diamond cubic Si [Fd-3m], (001) surface, 9.5 Å film, hydrogen-capped
functional: HSE06
computed smallest valence-to-conduction band gap at the same k-point: 1.987 eV
experiment: bulk Si (Fd-3m): smallest direct gap = 3.34 eV (at zone centre)

trigonal Ga2SeS [P3m1], 2D sheet, 4 layers
functional: RPBE+D3
E_vac − E_CBM: 3.75 eV

tetragonal SrBiS2F [P4/nmm], 2D sheet, 2 layers
functional: r2SCAN+D3(BJ)
E_vac − E_VBM: 5.28 eV

BaSnPCl, 2D sheet
functional: PBEsol
remark: doubtful
E_vac − E_CBM: 3.77 eV